At the r2SCAN+rVV10 level, Rb2TlGeBr5 in Cmc21 shows an atomic volume of 33.9 A^3/atom.